DFT results

1. Sc3O (P63/mcm, #193), neutral scandium interstitial, 24-atom cell, O-rich: r2SCAN meta-GGA defect formation energy 5.1 eV
2. (0001)-oriented Pd2Pt7 surface (P-31m, #162), 13.5 Å film: HSE06 hybrid DFT work function φ 5.9 eV
3. (1 0 0)-oriented ordered SrSe0.8Te0.2 surface (I4/m, #87), 19.9 Å film: DFT (PBEsol) theoretical smallest direct gap 1.944 eV
4. ZnBe3Te3S (R3m, #160): DFT (PBEsol) Debye temperature from elastic constants 332.3 K
5. Ruddlesden-Popper SnBa2O4, sodium atom occupying a tin lattice site, 1 in 5: r2SCAN+D3(BJ)-ATM total magnetic moment per cell 3 μ_B
6. SrZnSb2 (Pnma), (001) surface, 11.0 Å film: r2SCAN meta-GGA surface energy γ 0.7 J m⁻²
7. ordered InP0.25As0.75 (R-3m, #166), neutral indium-site vacancy (next to 6 As), 32-atom cell, from the pure elements: HSE06 hybrid DFT (remark: doubtful: it includes the strain energy of another functional's geometry) defect formation energy 2.1 eV
8. Bi2RuLiO6 (P21/c, #14), tin atom occupying a bismuth lattice site, 1 in 8: HISS (remark: not the ground state; doubtful: the cell isn't fully relaxed) theoretical maximum gap around the Fermi energy 1.984 eV, theoretical HOMO-LUMO energy gap ΔEHL 1.984 eV, total magnetic moment per cell 11 μ_B, largest on-site spin moment 1.797 μ_B
9. RuFeP4 (P2/m), neutral Ru vacancy, 24-atom cell, from the pure elements: DFT-LDA (remark: doubtful: it includes the strain energy of another functional's geometry) defect formation energy 4.2 eV
10. wurtzite CdTe (P63mc, #186): r2SCAN meta-GGA lattice parameter a 4.632 Å, lattice constant c 7.597 Å, ρ 5.647 g cm⁻³, mean nearest-neighbour distance 2.839 Å, Cd–neighbour distance averaged over the 4 closest atoms 2.841 Å; vs measured: a = 4.57, c = 7.47 Å (wurtzite, 298 K), density 5.9 g/cm³ (wurtzite, 300 K)
11. Ba2ScBiO6 (R-3): SOGGA theoretical band-gap energy 2.0 eV
12. CdZn2Te3 (C2221), Ga substituting for Zn (site 2 of 2), 1 in 8: SevenNet-0 (machine-learned potential) energy of substitution 0.3 eV
13. MgYGaS4 (Imma), neutral Mg-on-Ga antisite, 28-atom cell, from the pure elements: SevenNet-0 (machine-learned potential) defect formation energy -1.1 eV
14. MoTiZr3C5 (Cm, #8), neutral oxygen interstitial defect, 30-atom cell: r2SCAN meta-GGA (remark: doubtful: the cells may differ in a second way, such as a distortion that only some of them made, so their differences needn't come from the stated change) DOS near EF (about ±0.4 eV) 0.174 states/eV per atom
15. TiGaAl (I41/amd), (001) surface, 6.0 Å film: SG4 surface energy γ 1.9 J m⁻²
16. K2BaCd2Te4 (C2/m), (010) surface, 4.6 Å film: DFT (PBEsol) EA 2.7 eV